DFT results

[HSE06] an O vacancy near the interface of HfO2 on GaAs(110), 3.2 Å into the amorphous HfO2 from interface 1, the upper (110) face of GaAs against HfO2, at a site bonded to 4 Hf (remark: one site in one model; shallow levels aren't counted; a lower structure may be missing): stable charge with the Fermi level at the VBM of GaAs = 2 e, stable charge with the Fermi level at the CBM of GaAs = 0.00 e